DFT results

La2Ti2O7 in C2/m was studied in DFT-r2SCAN, where its G_H equals 26.26 GPa, its Young's modulus (Voigt–Reuss–Hill average) equals 71.96 GPa, its Poisson's ratio (Voigt–Reuss–Hill average) equals 0.370, its speed of sound (longitudinal, polycrystalline) equals 5.358 km/s and its speed of sound (shear waves, polycrystal) equals 2.432 km/s.

Y2CS in R3m was studied in PET-OMAD-S (machine-learned potential), where its G_H equals 64.41 GPa, its Young's modulus (Voigt–Reuss–Hill average) equals 159.8 GPa, its elastic stiffness coefficient c11 equals 186.9 GPa, its elastic stiffness coefficient c12 equals 58.56 GPa, its elastic stiffness coefficient c13 equals 51.52 GPa and its elastic stiffness coefficient c33 equals 227.9 GPa.

Within PET-OMAD-S (machine-learned potential), ordered In0.75Ga0.25N in No. 215 is found to have a G_H of 60.18 GPa, a Young's modulus (Voigt–Reuss–Hill average) of 158.0 GPa, a highest zone-center phonon frequency of the computed cell of 590.9 cm⁻¹, an alloy formation enthalpy from the F-43m parent compounds GaN and InN of 26.93 meV/atom, a Poisson's ratio (Voigt–Reuss–Hill average) of 0.313 and a calculated Vickers hardness (empirical relation) of 9.087 GPa.

In3Al3Sb5As in No. 156 was studied in PET-OMAD-S (machine-learned potential), where its G_H equals 22.80 GPa, its Young's modulus (Voigt–Reuss–Hill average) equals 58.86 GPa, its elastic stiffness coefficient c11 equals 78.42 GPa, its elastic stiffness coefficient c12 equals 33.40 GPa, its elastic stiffness coefficient c13 equals 26.74 GPa and its elastic stiffness coefficient c33 equals 91.63 GPa.

Within PET-OMat-S (machine-learned potential), V3Pt5 in No. 38 is found to have a G_H of 102.0 GPa, a Young's modulus (Voigt–Reuss–Hill average) of 265.6 GPa, a Poisson's ratio (Voigt–Reuss–Hill average) of 0.302, a speed of sound (longitudinal, polycrystalline) of 4.738 km/s, a speed of sound (shear waves, polycrystal) of 2.523 km/s and a θ_D from the mean sound velocity of 343.2 K.

BaMg2Cu in No. 160 was studied in MACE-MPA-0 (machine-learned potential), where its G_H equals 12.37 GPa, its Young's modulus (Voigt–Reuss–Hill average) equals 31.73 GPa, its elastic stiffness coefficient c11 equals 45.44 GPa, its elastic stiffness coefficient c12 equals 21.40 GPa, its elastic stiffness coefficient c13 equals 13.71 GPa and its elastic stiffness coefficient c33 equals 34.53 GPa.

Within DFT-PBEsol, K2SeCl4 in No. 139 is found to have a G_H of 7.20 GPa, a Young's modulus (Voigt–Reuss–Hill average) of 18.17 GPa, an elastic stiffness coefficient c11 of 28.04 GPa, an elastic stiffness coefficient c12 of 6.47 GPa and an elastic stiffness coefficient c13 of 6.03 GPa.

Within PET-OMAD-S (machine-learned potential), NaLiS in No. 216 is found to have a G_H of 11.49 GPa, a Young's modulus (Voigt–Reuss–Hill average) of 31.69 GPa, an elastic stiffness coefficient c11 of 71.80 GPa, an elastic stiffness coefficient c12 of 29.62 GPa, an elastic stiffness coefficient c44 of 7.46 GPa and a Poisson's ratio (Voigt–Reuss–Hill average) of 0.379.